Computed values

Compound  Space group  Theory  Remark  Mean electron mass [m_e]
NaAlAsH  P6_3mc, No. 186  r2SCAN  -  0.34
ordered Mg0.5Cd0.5O  R3m, No. 160  r2SCAN  -  0.24
SrMnF6  R-3m, No. 166  PBEsol  -  4.66
CaLaS2F  P4/nmm  r²SCAN+SOC  -  0.46
ScKTe2  P-3m1, No. 164  PBEsol  -  0.68
ScZnPO  R-3m, No. 166  PBEsol  -  0.99
LaGaSeS  Pm, No. 6  PBEsol  -  0.46
ordered Mg0.25Hg0.75S  P-43m, No. 215  MGGAC  -  0.16
BeHgS2  P-4m2  HSE06  -  0.20
LiSiNO  Pmmn  r2SCAN  -  0.54
SrLa2SnO6  R3, No. 146  PBEsol  -  0.54
Sr2Ca2Sb2S  I4/mmm  r²SCAN-L  -  0.30
ordered Ga0.4Al0.6P0.4Sb0.6  R3m, No. 160  PBEsol  -  0.18
BSi2P  I-42d, No. 122  PBEsol  doubtful: the gap is so narrow that the bands may be inverted  0.29
Cd3MgSeTe3  Pmm2  GLLB-SC  -  0.13
strontium thioaluminate (SrAl2S4)  I422, No. 97  HSE06  -  0.54
Rb2SeF4Br2  I4/mmm, No. 139  MS2  doubtful  0.62
Ba2PCl  R-3m, No. 166  GLLB-SC  -  0.51
BiInSb2Se6  Cm, No. 8  rVV10  -  0.24
LuInGa2N4  P3m1, No. 156  HSE06  -  0.18
GaB2P3  Imm2  WC  -  0.32
MgLu2SiO6  R-3  SCAN+rVV10  -  0.42
SrCdF4  I4_1/a, No. 88  HSE06  -  0.55
MgAgScTe3  Cm, No. 8  PBEsol  doubtful  0.90
ordered K0.4Li0.6I  C2/m, No. 12  PBEsol  -  0.30
MgZn2S2Te  Imm2, No. 44  PBEsol  -  0.16
Ga5AlSb5As  P3m1, No. 156  r2SCAN  doubtful: the gap is so narrow that the bands may be inverted  0.09
CaCu2GeS4  I222  r2SCAN  doubtful  0.74
Cs2LaBiS4  P2/m, No. 10  HSE06  -  0.38
LuClI2  P2_1/m, No. 11  r²SCAN+rVV10  -  0.84
SnHfO3  P2_1/m, No. 11  LDA  doubtful  1.12
BeCdHg3Te5  P1, No. 1  r2SCAN  -  0.05